First-principles data

| formula | space group | system | method | remark | result |
|---|---|---|---|---|---|
| Ge | Fd$\bar{3}$m, #227 | periodically ordered alloy containing 1 Be_Ge per 16 Ge lattice sites, cell formula Ge$_{15}$Be, SG F$\bar{4}$3m, charge 0, shear plane (111), shear direction [11$\bar{2}$], other σ$_{ij}$ = 0 | r2SCAN | - | strain perpendicular to the slip plane at a shear strain of 1.4% 0.0 %; strain perpendicular to the slip plane at a shear strain of 3.5% 0.0 %; strain perpendicular to the slip plane at a shear strain of 7% -0.1 %; strain perpendicular to the slip plane at a shear strain of 10.5% -0.3 %; strain perpendicular to the slip plane at a shear strain of 14% -0.4 %; strain perpendicular to the slip plane at a shear strain of 17.5% -0.4 % |
| (111) face of bare gold | - | ordered monolayer of the amine C6H7N (R-NH2 → RNH2*, R = phenyl), 3.92 × 10¹⁴ molecules/cm², 2 per cell | r2SCAN+rVV10 on rev-vdW-DF2 geometries | not checked against measurements; without the herringbone reconstruction; not every molecule is bonded to the surface | SAM formation energy per molecule vs the unfunctionalized surface and gas-phase precursor (negative if exothermic) -1.02 eV |
| •Si≡Si3 defect near the HfSiO$_4$/Si(001) interface | - | 0.5 Å into the Si from interface 2, the lower (001) face of Si against HfSiO4, total charge 0, reaction: Si• + HCl → Si-Cl + H | r2SCAN+rVV10 | one path at one site in one model; a route with other bond changes is lower; the released atom ends up bonded, not free; not checked against measurements | E$_{TS}$ relative to neutral DB + HCl(g) 0.44 eV |
| a-InGaZnO (In:Ga:Zn = 10:1:1) | - | In atom (bonded to 6 O at 2.09 to 2.31 Å) (the higher in coupling of 2 such), quenched sample no. 5, free of defects | HSE06 on r2SCAN geometries | such values missed their lab check, which had only other elements; a learned potential made the glass | ¹¹⁵In C_Q 222 MHz |
| a-InGaZnO (In:Ga:Zn = 1:3:6) | - | Ga atom (bonded to 4 O; 3.96 Å from the defect) at an O vacancy with one H 2.4 Å away (charge -1; as H on metal; the missing O was bonded to 2 In, 1 Ga and 1 Zn; the metals nearest to the vacant site are In at 1.7 Å, Ga at 1.9 Å, Zn at 2.3 Å, In at 2.6 Å and Zn at 3.4 Å) | LAK on r2SCAN geometries | such values missed their lab check; a learned potential made the glass; it may ionize in a larger cell; metals trap two of the electrons, and in HSE06 such forms are almost never as stable as charge +1 | ⁷¹Ga NMR quadrupolar coupling parameter C_Q -25.7 MHz |
| Ni(CH2CHCH2)Cp adsorbed on Si-terminated NiSi2(111) precovered with 5.2 CH2CHCH2 per nm² | - | surface cell area 1.15 nm² | rev-vdW-DF2 | the search may have missed a lower arrangement of the layer | total net Bader charge summed over the adsorbate atoms 0.00 e; adsorption-induced work function shift Δφ -0.11 eV; top harmonic vibrational frequency of the adsorbed species 3156 1/cm |
| o-HfO$_2$ | Pca2$_1$, #29 | defect pair of a fluorine atom occupying an oxygen lattice site and hydrogen at an interstitial site, charge -1, spin 1/2, on the O site with 3 Hf at a mean 2.10 Å, about C1 symmetry, nucleus: Hf with 6 O at 2.10 to 2.41 Å, 1 F at 2.13 Å and 1 H at 2.19 Å, 3.52 Å from the atom with the most spin | PBEsol on HSE06 geometries | hardly checked against measurements for such a metal; this charge is never the stable one; the electron may be partly the host's own; the orbital term is left out, and may be large; the isotropic part lacks core polarization | ¹⁷⁷Hf Fermi contact hyperfine interaction 71.9 MHz; dipolar ¹⁷⁷Hf hyperfine coupling constant T (A∥ = a$_{iso}$ + 2T) 6.92 MHz |
| a-InGaZnO (In:Ga:Zn = 4:1:1) | - | O atom (bonded to 1 In and 2 Ga; 2.92 Å from the defect) at interstitial H (charge -1; as a hydroxyl; nearest metals In at 2.4 Å, Ga at 2.5 Å, In at 2.5 Å, In at 2.6 Å and Zn at 2.7 Å) | r2SCAN | not checked against measurements; a learned potential made the glass; it may ionize in a larger cell; metals trap two of the electrons, and in HSE06 such forms are almost never as stable as charge +1; includes a lasting rearrangement of the glass; without the cell's charged background, about 0.2 eV higher per unit of positive charge; with the core hole its sign may differ | O 1s binding energy shift without final-state effects, relative to the O average in the defect-free film 0.18 eV; ΔE$_B$(O 1s, initial state) with respect to the same site in the defect-free cell 0.11 eV |
| HfO$_2$/SiO$_2$ on (001) Si$_{0.75}$Ge$_{0.25}$ coherently strained to silicon | - | added F atom (bonded to 1 Si at 1.60 Å; 0.4 Å into the amorphous SiO2 from the Si0.75Ge0.25/SiO2 interface at the channel's upper face) at a Si dangling bond (backed by one Ge, one O and one Si) with added F (charge 0; 0.2 Å into the Si0.75Ge0.25 from the Si0.75Ge0.25/SiO2 interface at the channel's upper face) in a stack | PBEsol ΔSCF on HSE06 geometries | atoms' shifts narrowly missed their lab check; one small model of the interface; the alloy is an ordered stand-in | fluorine 1s core-electron binding energy (ref. Si$_{0.75}$Ge$_{0.25}$ VBM, single-line experimental calibration) 685.77 eV |
| clean AlN(10$\bar{1}$0) | - | C atom (bonded to 3 H and Pt; C-Pt 2.05 Å; one of 2 alike) of adsorbed Pt(MeCp)Me3 (with a ligand detached from its metal), surface coverage 1.08 nm⁻² | r2SCAN ΔSCF on r2SCAN+rVV10 geometries | not checked against measurements; partly dissociated, with a bond stretched by over 18% | core-level C 1s binding-energy shift (relative to C bonded to 3 H and Pt in gaseous Pt(MeCp)Me3) -0.24 eV; initial-state part of the C 1s shift (relative to C bonded to 3 H and Pt in gaseous Pt(MeCp)Me3) 0.94 eV; final-state (screening) part of the C 1s shift (relative to C bonded to 3 H and Pt in gaseous Pt(MeCp)Me3) -1.18 eV |
| zinc-blende CdS | F$\bar{4}$3m, #216 | iridium atom occupying a cadmium lattice site | r2SCAN | this charge state isn't settled | net atomic charge of Ir from Bader analysis, defect charge state +1 0.57 e |
| Ir(111) with a (2×2) O adlayer at quarter-monolayer coverage in fcc hollows | - | band of the bend of OH bonded to two Ir (mixed with the bend of CH bonded to two C and Ru; the lower in wavenumber of 2 such; one mode per cell) at the reacting site after the step RuCp2 → C10H9Ru* + H* (RuCp2 dissociates at a C-H bond of a ring), cell area 1.0 nm² | PBEsol | not checked against measurements; the product may have lower forms | per-cell infrared absorption intensity for light polarized normal to the surface 3.1 km/mol |
| monoclinic β-Ga$_2$O$_3$ (C2/m) with 1.67% of the Ga atoms replaced by B (6.3×10²⁰ cm⁻³) | - | r2SCAN cell dimensions of the dopant-free crystal, periodic neutral dopants on 4-coordinate sites with O ligands, local point group m, spin-orbit effects excluded | r2SCAN | not checked against measurements; another form is close in energy, and other methods may prefer it | number of free carriers per dopant atom in the host bands 0.00 |
| hydroxylated hexagonal La2O3(0001), with 10.0 OH per nm² | - | band of the bend of OH bonded to three La (mixed with the antisymmetric La-O stretch of OH bonded to three La; the 5th highest in wavenumber of 6 such; 6 modes per cell), 1.2 nm² cell | PBEsol | such values missed their lab check in r2SCAN+rVV10; one of several forms of this termination | mean harmonic wavenumber weighted by IR intensity 535 1/cm |
| a Ga vacancy near the interface of Al2O3 on As-terminated In0.5Ga0.5As(001) | - | 5.4 Å into the In0.5Ga0.5As from interface 1, the upper As-terminated (001) face of In0.5Ga0.5As against Al2O3 | TASK | one site in one model; a metastable level in HSE06; the same calculation in HSE06 missed its lab check | ε(-1/-2) − E$_{VBM}$, In$_{0.5}$Ga$_{0.5}$As 0.28 eV; ε(-2/-3) − E$_{VBM}$, In$_{0.5}$Ga$_{0.5}$As 0.45 eV |
| gaseous Cr(PF3)3 | - | name: tris(trifluorophosphine)chromium | G0W0@ωB97X-D3(BJ)//ωB97X-D3(BJ) | not checked against measurements; a ground state's spin is unsure | negative of the energy of occupied level 1 relative to vacuum, counted from the highest, degenerate levels grouped 6.8 eV; negative of the energy of occupied level 2 relative to vacuum, counted from the highest, degenerate levels grouped 7.3 eV; negative of the energy of occupied level 3 relative to vacuum, counted from the highest, degenerate levels grouped 8.4 eV; negative of the energy of occupied level 4 relative to vacuum, counted from the highest, degenerate levels grouped 8.6 eV; negative of the energy of occupied level 5 relative to vacuum, counted from the highest, degenerate levels grouped 8.8 eV; negative of the energy of occupied level 6 relative to vacuum, counted from the highest, degenerate levels grouped 12.4 eV |